Calculated properties

Calculations on MgCdPd3Si (space group R3m, #160) (+0.8% uniaxial deformation along [1-100]) with DFT-PBEsol yield a lowest q = 0 optical phonon frequency ν_opt (minus sign if imaginary) of -42.50 cm⁻¹.
Calculations on CaScNi2Ga2 (space group P-3m1) with DFT-r2SCAN yield a lowest q = 0 optical phonon frequency ν_opt (minus sign if imaginary) of 94.53 cm⁻¹.
Calculations on LiScRhSb (space group F-43m, #216) with DFT-PBEsol yield a lowest q = 0 optical phonon frequency ν_opt (minus sign if imaginary) of 161.7 cm⁻¹, a mean high-frequency relative permittivity of 17.78, a directionally averaged long-wavelength refractive index of 4.216 and a birefringence Δn (ne − no) of 0.000.
With DFT-r2SCAN, we obtain for Zn5Se4Te (space group I-4m2, #119) (+2% (100) biaxial strain) a lowest q = 0 optical phonon frequency ν_opt (minus sign if imaginary) of 48.36 cm⁻¹.
With SevenNet-0 (machine-learned potential), we obtain for TiTaSb (space group I4/mmm, #139) (under +1.8% shear between [001] and [110]) a lowest q = 0 optical phonon frequency ν_opt (minus sign if imaginary) of 59.43 cm⁻¹.
With N12, we obtain for ScAlN2 (space group P4/mmm, #123) (+0.8% (001) biaxial strain) a lowest q = 0 optical phonon frequency ν_opt (minus sign if imaginary) of 168.6 cm⁻¹.
With DFT-PBEsol, we obtain for RuRh7 (space group Fm-3m, #225) a lowest q = 0 optical phonon frequency ν_opt (minus sign if imaginary) of 130.7 cm⁻¹, an electron-phonon coupling constant λ of 0.394 and an electron mean free path (EMFP) at 300 K of 6.733 nm.
Calculations on MgCd2ZnTe4 (space group R3m, #160) with DFT-r2SCAN yield a lowest q = 0 optical phonon frequency ν_opt (minus sign if imaginary) of 25.40 cm⁻¹, a mean high-frequency relative permittivity of 6.867 and a directionally averaged long-wavelength refractive index of 2.620.
With DFT-PBEsol, we obtain for AuGeTe4 (space group C2/m, #12) (-1.2% (010) biaxial strain) a lowest q = 0 optical phonon frequency ν_opt (minus sign if imaginary) of 48.47 cm⁻¹.
Calculations on LiSr2NS (space group P4/mmm) with DFT-PBEsol yield a lowest q = 0 optical phonon frequency ν_opt (minus sign if imaginary) of 22.28 cm⁻¹.
Calculations on InAl2B2N5 (space group Imm2, #44) (+3% strain along the [001] axis, no transverse cell relaxation) with DFT-PBEsol yield a lowest q = 0 optical phonon frequency ν_opt (minus sign if imaginary) of 128.8 cm⁻¹.
With PET-OMat-S (machine-learned potential), we obtain for Sc3NiGa3Si2 (space group P-62m, #189) a lowest q = 0 optical phonon frequency ν_opt (minus sign if imaginary) of 127.5 cm⁻¹.
Calculations on SnPbGe4 (space group Imm2, #44) (under +4.5% shear between [010] and [100]) with DFT-HSE06 yield a lowest q = 0 optical phonon frequency ν_opt (minus sign if imaginary) of 35.19 cm⁻¹.
With DFT-r2SCAN, we obtain for PbGe2Si2 (space group R3m, #160) a lowest q = 0 optical phonon frequency ν_opt (minus sign if imaginary) of 33.13 cm⁻¹, an average κL at 300 K of 23.04 W m-1 K-1, an in-plane (⊥ c) lattice thermal conductivity at 300 K of 28.76 W m-1 K-1 and an isotopically pure lattice thermal conductivity κ_pure at 300 K, averaged over x, y and z of 25.54 W m-1 K-1.
With DFT (LDA), we obtain for WIr2Ni (space group P4/mmm, #123) a lowest q = 0 optical phonon frequency ν_opt (minus sign if imaginary) of -29.26 cm⁻¹.
Calculations on Zr2PdSb3 (space group P-4m2, #115) with DFT-PBEsol yield a lowest q = 0 optical phonon frequency ν_opt (minus sign if imaginary) of 63.80 cm⁻¹.
Calculations on Sc5Nb2O12 (space group C2/m, #12) (lattice fixed to that of La5Nb2O12) with MACE-MPA-0 (machine-learned potential) yield a lowest q = 0 optical phonon frequency ν_opt (minus sign if imaginary) of -127.4 cm⁻¹.
With r2SCAN+rVV10, we obtain for Ti4SnS5Se5 (space group P3m1) a lowest q = 0 optical phonon frequency ν_opt (minus sign if imaginary) of 15.42 cm⁻¹.
With DFT-r2SCAN, we obtain for AgSbSe (space group C2/m, #12) a lowest q = 0 optical phonon frequency ν_opt (minus sign if imaginary) of 25.94 cm⁻¹.
With DFT-PBEsol, we obtain for GaAl3P3Sb (space group Cm, #8) (external pressure of 2 GPa) a lowest q = 0 optical phonon frequency ν_opt (minus sign if imaginary) of 49.84 cm⁻¹.
Calculations on HfZr2Ag (space group P4/mmm, #123) with PET-OMat-S (machine-learned potential) yield a lowest q = 0 optical phonon frequency ν_opt (minus sign if imaginary) of 83.05 cm⁻¹.
Calculations on La2Pt (space group I4/mcm, #140) with DFT-HSE06 yield a lowest q = 0 optical phonon frequency ν_opt (minus sign if imaginary) of 27.12 cm⁻¹.
Calculations on Ga2AlAs3 (space group I-4m2, #119) (+2% (001) biaxial strain) with DFT-r2SCAN yield a lowest q = 0 optical phonon frequency ν_opt (minus sign if imaginary) of 83.77 cm⁻¹, an average κL at 300 K of 33.08 W m-1 K-1, an in-plane (⊥ c) lattice thermal conductivity at 300 K of 36.89 W m-1 K-1 and an isotopically pure lattice thermal conductivity κ_pure at 300 K, averaged over x, y and z of 33.72 W m-1 K-1.
Calculations on LaCuMnGe2 (space group I-4m2, #119) with DFT-HSE06 (remark: doubtful) yield a lowest q = 0 optical phonon frequency ν_opt (minus sign if imaginary) of 81.58 cm⁻¹.